Computed values

HSE06 run on Sc4OsCl4 (space group C2/c), (110) surface, 15.9 Å film finished: calculated bandgap energy = 1.46 eV